Calculated properties

Within HSE06 ΔSCF, an O atom (bonded to 1 H at 0.97 Å and 3 In at 2.11 to 2.35 Å; bonded to the added H; 2.3 Å into the amorphous In2O3 from the interface) at an O vacancy with added NH (charge +5; spin moment 1 μB; 1.3 Å into the amorphous In2O3 from the interface) in a stack of a-HfO2/a-In2O3 stack (remark: atoms' shifts narrowly missed their lab check; one small model of the interface; the mean of any spin-split line; includes a wider rearrangement of the stack; atoms move off their sites; the passivant doesn't stay bonded at the defect) is found to have an O 1s core-level shift (CLS) referenced to the same atom in the defect-free cell of 2.46 eV.